compound & space group & functional & result \\
\hline
CuScO$_{3}$ & Pnma & an independent-particle absorption spectrum (r2SCAN+U+rVV10) & theoretical maximum solar cell efficiency for a film 30 nm thick 27.1 % \\
patronite vanadium tetrasulphide & C2/c & an independent-particle absorption spectrum (r2SCAN+rVV10, shifted to HSE06's gap) & theoretical maximum solar cell efficiency for a film 30 nm thick 2.1 %; computed optical absorption edge minus bandgap 0.27 eV; refractive-index anisotropy at 589 nm 0.366; real refractive index (589 nm) 2.72 \\
LuCuO3 & P-1 & an independent-particle absorption spectrum (r2SCAN+U+rVV10) & theoretical maximum solar cell efficiency for a film 30 nm thick 3.9 % \\
Li$_{2}$NbVS$_{4}$ & Pmma & an independent-particle absorption spectrum (r2SCAN+rVV10, shifted to HSE06's gap) & theoretical maximum solar cell efficiency for a film 30 nm thick 17.0 %; computed optical absorption edge minus bandgap 0.28 eV; refractive-index anisotropy at 589 nm 1.548; real refractive index (589 nm) 3.76 \\